DFT results

compound  system  method  thermochemical onset at 0 K [eV]
the gas-phase dissociative ionization e⁻ + CF2ClCF2Cl → CF2ClCF2 + Cl⁺ + 2 e⁻  parent molecule: 1,2-dichlorotetrafluoroethane  PBE0-D3(BJ)//ωB97X-D3(BJ)  16.43